Within PW6B95-D3(BJ)//ωB97X-D3(BJ), the reactant complex of the gas-phase abstraction Ni(tmeda)Cl2 + NH2 → Ni(CH3N(CH3)CH2CHN(CH3)CH3)Cl2 + NH3 (doublet; tmeda: tetramethylethylenediamine) (remark: not checked against measurements; spin-contaminated) is found to have an enthalpy at 298 K relative to the separated reactants of -51.7 kJ/mol.
Within r2SCAN, an O atom (bonded to 2 In and 2 Ga; 2.93 Å from the defect) at an O vacancy holding one H (charge +1; as H on metal; the missing O was bonded to 4 In; nearest metals In at 2.2 Å, In at 2.2 Å, In at 2.5 Å, In at 2.6 Å and Ga at 3.6 Å) in amorphous In-Ga oxide (In:Ga = 2:1) (remark: not checked against measurements; a learned potential made the glass; without the cell's charged background, about 0.2 eV higher per unit of positive charge; with the core hole its sign may differ) is found to have an initial-state O 1s binding-energy shift (relative to its element's mean in the defect-free film) of 0.46 eV and an initial-state O 1s binding-energy shift (relative to the same atom without the defect) of 0.05 eV.
An H on metal at an O vacancy holding one H (charge -1; with two electrons trapped on metals) in a-In-Zn-O (cation ratio In:Zn = 1:2) was studied in LAK on r2SCAN geometries (remark: such values missed their lab check, which had only other elements; a learned potential made the glass; most sites may ionize in a larger cell; some sites include a lasting rearrangement of the glass; most sites are probably less stable than at charge +1), where its size of the quadrupole coupling C_Q of ²H (mean over 24 sites) equals 0.053 MHz, its size of the quadrupole coupling C_Q of ²H (lowest of 24 sites) equals 0.031 MHz, its size of the quadrupole coupling C_Q of ²H (highest of 24 sites) equals 0.086 MHz, its scatter (1σ) of the size of the quadrupole coupling C_Q of ²H (over 24 sites) equals 0.013 MHz, its size of the quadrupole coupling C_Q of ²H (mean over the 3 sites where it's bonded to 2 In and 1 Zn) equals 0.042 MHz and its size of the quadrupole coupling C_Q of ²H (mean over the 7 sites where it's bonded to 1 In and 1 Zn) equals 0.050 MHz.
crystalline GaAlAs2 (P-4m2) with 6.8×10²⁰ cm⁻³ of Si impurities at 6.25% Ga-site occupancy (ordered alloy phase, periodic dopants in the neutral charge state, undoped r2SCAN lattice vectors, spin-orbit effects omitted) was studied in TASK on r2SCAN geometries (remark: the same calculation in HSE06 missed its lab check), where its optical effective mass (undoped host with as many electrons in rigid bands) equals 0.337 m_e and its unscreened plasma energy (undoped host with as many electrons in rigid bands) equals 1.67 eV.
Within r2SCAN-D4/SMD//B3LYP-D4, the aqueous cleavage of the Si-H bond of Si-H at a corner of a ten-atom cage cut from silicon and capped with H, as on a (111) face (a cluster model of silicon) by NH2O⁻ (3 further explicit waters, etchant at 1 mol/L, an alternative to the lowest path found, associative path) (remark: this method missed its lab check) is found to have a Gibbs energy barrier at 25 °C (largest rise from the reactants or any minimum reached first) of 97.1 kJ/mol.
Within LAK on r2SCAN geometries, an O atom (bonded to 3 In; 3.22 Å from the defect) at an O vacancy holding one H (charge +1; as H on metal; the missing O was bonded to 2 In and 2 Zn; nearest metals In at 1.9 Å, Zn at 2.0 Å, Zn at 2.4 Å, In at 2.6 Å and Ga at 3.5 Å) in In-Ga-Zn oxide (amorphous, 5:1:3 metal atomic ratio) (remark: such values missed their lab check; a learned potential made the glass) is found to have a quadrupole coupling C_Q of ¹⁷O of 4.54 MHz.
Within transition-state theory on r2SCAN+rVV10, one NO molecule in As2Se3 (amorphous) (at one supercell's bottleneck, with a closest N–As contact of 2.49 Å and its centre 2.6 Å from the nearest atom of the empty host) (remark: not checked against measurements; a learned potential made the glass; the search can miss sites where the gas takes an electron or reacts; the gas only turns or shifts at the saddle; the barrier is only a lower bound for its path; uncertain by an order of magnitude or more; a real film may be far more permeable) is found to have a log10 of the permeability in mol/(m s Pa) (that cell's, dilute gas, 25 °C) of -22.2, a log10 of the permeability in mol/(m s Pa) (that cell's, dilute gas, 200 °C) of -19.8 and a log10 of the permeability in mol/(m s Pa) (that cell's, dilute gas, 400 °C) of -18.5.
a regular Si–O bond near the SiO2/4H-SiC interface on the polar faces, model 3 (0.2 Å into the amorphous SiO2 from interface 1, the Si face, (0001), of 4H-SiC against SiO2, total charge 0, reaction: Si-O + H2O → Si-OH + H-O) was studied in HISS + transition-state theory with a kT/h prefactor (remark: one path at one site in one model; a route with other bond changes is lower; an end point may not be fully relaxed; HSE06 and r2SCAN have different tops; r2SCAN's zero-point terms may not suit the hybrids; not checked against measurements), where its log10 of the zero-point-corrected forward rate per second (at 125 °C) equals -6.2, its log10 of the zero-point-corrected forward rate per second (at 400 °C) equals 1.8, its log10 of the zero-point-corrected reverse rate per second (at 125 °C) equals -9.4 and its log10 of the zero-point-corrected reverse rate per second (at 400 °C) equals -0.1.
The band of the antisymmetric Si-O stretch of OH bonded to Si (mixed with the bend of OH bonded to Si; Si-O stretch of OH bonded to Si; one mode per cell) on a-SiO2 surface at a coverage of 4.1 OH/nm² (cell covering 1.5 square nanometres) was studied in r2SCAN+rVV10 (remark: such values missed their lab check in r2SCAN+rVV10; one small patch, and a learned potential made the glass), where its harmonic wavenumber equals 1049 cm-1.
Within HSE06, C on Si's site next to Mg on Si's site in 4H-SiC [P63mc] (4H polytype, charge -1, spin 1/2, on the quasi-cubic site of Si and the quasi-cubic site of Si, about C1 symmetry, nucleus: Mg with 4 C at 2.07 to 2.26 Å, part of the defect, 2.26 Å from the atom with the most spin) (remark: the isotropic part lacks core polarization) is found to have an isotropic ²⁵Mg hyperfine coupling a of 4.06 MHz and an axial ²⁵Mg hyperfine coupling b (A∥ = a + 2b) of -3.13 MHz.
Within r2SCAN+rVV10, the removal of one surface atom as CuBr(g) on pristine Cu2O(111) after adsorption of 0.8 HBr/nm² (simulation cell with a 1.24 nm² cross-section parallel to the surface) (remark: not checked against measurements; a rebuilt layer, which a real surface needn't reach; an upper bound; its electronic state is in doubt) is found to have a removal energy (at the easiest site found, with any ligands taken from the surface) of 3.77 eV.
Dissolved Na in Ta4N5 [I4/m] (rich limits set by the pure elements or spontaneous vacancies, ignoring other compounds) was studied in PBEsol on r2SCAN geometries (remark: not checked against measurements; this route is in doubt), where its equilibrium activation energy of diffusion as an interstitial, from its most stable site (Ta-rich) equals 5.94 eV and its equilibrium activation energy of diffusion as an interstitial, from its most stable site (N-rich) equals 6.89 eV.
Within r2SCAN ΔSCF on r2SCAN+rVV10 geometries, a C atom (in C6H6N; bonded to H and 2 C; one of 5 alike) of the adsorbed product of the step OH* + aniline → NHPh* + H2O on hydroxylated (0001) surface of α-Al2O3 with a bridging OH density of 15.3 nm⁻² (adsorbate coverage of 0.73 per nm²) (remark: not checked against measurements; the product may have lower forms) is found to have a core-level C 1s binding-energy shift (relative to C bonded to H and 2 C in gaseous aniline, C-C 1.39 to 1.40 Å) of -1.51 eV, an initial-state part of the C 1s shift (relative to C bonded to H and 2 C in gaseous aniline, C-C 1.39 to 1.40 Å) of -0.53 eV and a final-state (screening) part of the C 1s shift (relative to C bonded to H and 2 C in gaseous aniline, C-C 1.39 to 1.40 Å) of -0.98 eV.
Within RPBE on r2SCAN geometries, aluminum diffusing by the vacancy mechanism in trimolybdenum silicide (Mo3Si) [#223] (on the Mo sublattice, in a pair with one Mo vacancy) (remark: not checked against measurements) is found to have a solute-vacancy binding energy (positive if they attract) of 0.32 eV.
An oxygen dopant on a fluorine site paired with the fluorine self-interstitial (O_{F}–F_{i}) in alpha-calcium fluoride (most stable configuration of each charge state) was studied in HSE06 (remark: the spin is unsure; not checked against measurements), where its relaxation volume (charge 0) equals 9.5 Å³, its slope of the formation energy with tensile biaxial strain in the (001) plane (charge 0) equals -73 meV/%, its slope of the formation energy with tensile strain under uniaxial stress along [110] (charge 0, minimum over orientations) equals -31 meV/% and its slope of the formation energy with tensile strain under uniaxial stress along [110] (charge 0, maximum over orientations) equals -7 meV/%.
Within DD-PBE0 on HSE06 geometries, substitutional germanium paired with a copper interstitial (Ge_{Si}–Cu_{i}) in silicon (Si) (charge 0, spin 1/2, about C2v symmetry, nucleus: Cu with 9 Si at 2.42 to 2.76 Å and 1 Ge at 2.79 Å, part of the defect and with the most spin) (remark: transition-metal guests' couplings missed their lab check; probably depends on the cell's size) is found to have an isotropic ⁶³Cu hyperfine coupling a of 1418 MHz and an axial ⁶³Cu hyperfine coupling b (A∥ = a + 2b) of -0.25 MHz.